amorphous Al2O3 surface bearing 7.2 OH groups per nm², reaction W(CO)6 → W(CO)5* + CO at a full inhibitor layer of (dimethylamino)trimethylsilane (bound by SiMe3(NMe2) + H* → SiC3H9* + C2H7N; 2.7 per nm²), less one molecule per cell,, 1.11 nm² supercell by r²SCAN+rVV10 (remark: one patch of a glass that a learned potential made; the slab has a lower form) => Bader charge of the reacting O atom at the transition state -1.38 e, Bader charge of the reacting W atom at the transition state 1.68 e, Bader charge of the reacting C atom at the transition state 1.09 e
Cu2O(100) with 5.6×10¹⁴ cm⁻² bridging OH (copper native oxide model), reaction Ru(tmm)(CO)3 → Ru(tmm)(CO)2* + CO (Ru(tmm)(CO)3 = tricarbonyl(trimethylenemethane)ruthenium) at a full inhibitor layer of bis(dimethylamino)dimethylsilane (bound by SiMe2(NMe2)2 + H* → SiC4H12N* + C2H7N; 1.4 per nm²), less one molecule per cell,, 1.43 nm² supercell by r²SCAN+rVV10 (remark: an unconfirmed saddle) => Bader charge of the reacting O atom at the transition state -1.19 e, Bader charge of the reacting Ru atom at the transition state 0.79 e, Bader charge of the reacting C atom at the transition state 1.03 e
4H-SiC(0001), with one OH on each top Si atom, reaction O-H* + HfCl4 → O-HfCl3* + HCl, 0.98 nm² cell by r²SCAN+rVV10 (remark: an unconfirmed saddle; on the hexagonally stacked one of this polytype's two terraces) => Bader charge of the reacting O atom at the transition state -1.49 e, Bader charge of the reacting H atom at the transition state 0.58 e, Bader charge of the reacting Hf atom at the transition state 2.58 e, Bader charge of the reacting Cl atom at the transition state -0.66 e
low-cristobalite SiO2(101) with 4.9 single silanol groups per square nanometre, reaction O-AlMe2* + N2H4 → O-AlMe(NHNH2)* + CH4 (co-reactant's ligand exchange; following O-H* + AlMe3 → O-AlMe2* + CH4; the grafted Al is bonded to one O and one OH of the surface), 1.63 nm² surface cell by r²SCAN+rVV10 => Bader charge of the reacting O atom at the transition state -1.54 e, Bader charge of the reacting Al atom at the transition state 2.49 e, Bader charge of the reacting C atom at the transition state -0.66 e, Bader charge of the reacting N atom at the transition state -0.99 e
hydroxylated wurtzite ZnO(10-10), with 3.0 terminal OH, 3.0 bridging OH and 3.0 H2O per nm², reaction O-H* + TiCl4 → O-TiCl3* + HCl (first ligand exchange), 1.34 nm² cell by r²SCAN+rVV10 (remark: other bonds change too) => Bader charge of the reacting O atom at the transition state -1.15 e, Bader charge of the reacting H atom at the transition state 0.43 e, Bader charge of the reacting Ti atom at the transition state 2.17 e, Bader charge of the reacting Cl atom at the transition state -0.50 e
Mo(110) with 0.9 O per nm² on its terrace, etch step *MoO + *O → MoO2(g) (the Mo is an adatom, and takes O from the terrace), 1.12 nm² cell by r²SCAN+rVV10 (remark: other bonds change too) => Bader charge of the reacting O atom at the transition state -1.16 e
amorphous HfO2 surface bearing 6.7 OH groups per nm², reaction HfCl4 → HfCl3* + Cl* at a full inhibitor layer of benzenethiol (bound by PhSH + OH* → C6H5S* + H2O; 4.2 per nm²), 1.19 nm² supercell by r²SCAN+rVV10 (remark: one patch of a glass that a learned potential made) => Bader charge of the reacting O atom at the transition state -1.32 e, Bader charge of the reacting Cl atom at the transition state -0.73 e
m-ZrO2(-111) hydroxylated with 4.5 bridging OH nm⁻², reaction Ru(tmm)(CO)3 → Ru(tmm)(CO)2* + CO (Ru(tmm)(CO)3 = tricarbonyl(trimethylenemethane)ruthenium) at a full inhibitor layer of bis(dimethylamino)dimethylsilane (bound by SiMe2(NMe2)2 + H* → SiC4H12N* + C2H7N; 2.3 per nm²), less one molecule per cell,, 1.33 nm² supercell by r²SCAN+rVV10 (remark: an unconfirmed saddle) => Bader charge of the reacting O atom at the transition state -1.22 e, Bader charge of the reacting Ru atom at the transition state 0.93 e, Bader charge of the reacting C atom at the transition state 1.11 e
amorphous MoO3 with 4.1 OH per nm² (a model of molybdenum's native oxide), reaction Ru(tmm)(CO)3 → Ru(tmm)(CO)2* + CO (Ru(tmm)(CO)3 = tricarbonyl(trimethylenemethane)ruthenium), 1.46 nm² cell by r²SCAN+rVV10 (remark: its electronic state is in doubt; may be too low, as electrons probably enter the slab's coarsely sampled conduction band; one patch of a glass that a learned potential made) => Bader charge of the reacting O atom at the transition state -0.84 e, Bader charge of the reacting Ru atom at the transition state 0.94 e, Bader charge of the reacting C atom at the transition state 1.15 e
amorphous Ta2O5 surface bearing 4.7 OH groups per nm², reaction O-H* + MoCl5 → O-MoCl4* + HCl at a full inhibitor layer of bis(dimethylamino)dimethylsilane (bound by SiMe2(NMe2)2 + H* → SiC4H12N* + C2H7N; 3.1 per nm²), less one molecule per cell,, 1.27 nm² supercell by r²SCAN+rVV10 (remark: an unconfirmed saddle; one patch of a glass that a learned potential made; other bonds change too; the slab has a lower form) => Bader charge of the reacting O atom at the transition state -1.13 e, Bader charge of the reacting H atom at the transition state 0.47 e, Bader charge of the reacting Mo atom at the transition state 2.07 e, Bader charge of the reacting Cl atom at the transition state -0.47 e
TiN(111), with a full layer of O in the places of the next N, and H on one O in three, etch step *Ti + *OH + HF(g) → *Ti-F + H2O(g) (HF turning OH into H2O), 0.93 nm² surface cell by r²SCAN+rVV10 => Bader charge of the reacting O atom at the transition state -1.27 e, Bader charge of the reacting F atom at the transition state -0.74 e, Bader charge of the reacting H atom at the transition state 0.69 e
W native oxide, modeled as a-WO3 with 4.1 OH/nm², reaction O-H* + Ru(tmm)(CO)3 → O-Ru(CO)3(tmm·H)* (Ru(tmm)(CO)3 = tricarbonyl(trimethylenemethane)ruthenium), 1.46 nm² supercell by r²SCAN+rVV10 (remark: one patch of a glass that a learned potential made) => Bader charge of the reacting O atom at the transition state -1.01 e, Bader charge of the reacting H atom at the transition state 0.32 e, Bader charge of the reacting Ru atom at the transition state 0.95 e, Bader charge of the reacting C atom at the transition state -0.22 e
(10-10)-oriented GaN with one Ga–OH bond per surface Ga and one N–H bond per surface N, etch step *Ga + *OH + HF(g) → *Ga-F + H2O(g) (HF turning OH into H2O), 0.99 nm² surface cell by r²SCAN+rVV10 (remark: charges from the smooth valence density) => Bader charge of the reacting O atom at the transition state -1.34 e, Bader charge of the reacting F atom at the transition state -0.81 e, Bader charge of the reacting H atom at the transition state 0.70 e
amorphous Si2N2O surface model with NH2, OH and NH groups at respective areal densities of 1.7, 3.4 and 3.4 nm⁻², reaction O-H* + PH2(tBu) → O-PH(tBu)* + H2 (PH2(tBu) = (tert-butyl)phosphine), 1.18 nm² supercell by r²SCAN+rVV10 (remark: one patch of a glass that a learned potential made; the slab has a lower form) => Bader charge of the reacting O atom at the transition state -1.46 e, Bader charge of the reacting P atom at the transition state 1.43 e
amorphous TiO2 with 4.1 OH per nm², reaction Ti(NMe2)4 → Ti(NMe2)3* + NMe2* (Ti(NMe2)4 = tetrakis(dimethylamido)titanium), 1.46 nm² cell by r²SCAN+rVV10 (remark: one patch of a glass that a learned potential made) => Bader charge of the reacting O atom at the transition state -1.22 e, Bader charge of the reacting N atom at the transition state -1.19 e
OH-covered wurtzite CoO(0001) (5.7 bridging OH/nm²) as a model for the native oxide on Co, reaction [C5H7O2]* + Ru(tmm)(CO)3 → [C5H7O2]Ru(tmm)(CO)2* + CO (Ru(tmm)(CO)3 = tricarbonyl(trimethylenemethane)ruthenium) at a full inhibitor layer of acetylacetone (enol) (bound by Hacac + OH* → C5H7O2* + H2O; 2.8 per nm²), less one molecule per cell,, 1.40 nm² supercell by r²SCAN+rVV10 => Bader charge of the reacting O atom at the transition state -1.22 e, Bader charge of the reacting Ru atom at the transition state 0.85 e, Bader charge of the reacting C atom at the transition state 1.19 e
a-Si3N4 with 4.3 NH2/nm² and 4.3 NH/nm², reaction [C5HF6O2]* + Ru(tmm)(CO)3 → [C5HF6O2]Ru(tmm)(CO)2* + CO (Ru(tmm)(CO)3 = tricarbonyl(trimethylenemethane)ruthenium) at a full inhibitor layer of hexafluoroacetylacetone (enol) (bound by Hhfac + NH2* → C5HO2F6* + NH3; 1.7 per nm²), less one molecule per cell,, 1.16 nm² supercell by r²SCAN+rVV10 (remark: one patch of a glass that a learned potential made; the slab has a lower form) => Bader charge of the reacting O atom at the transition state -1.17 e, Bader charge of the reacting Ru atom at the transition state 0.88 e, Bader charge of the reacting C atom at the transition state 1.16 e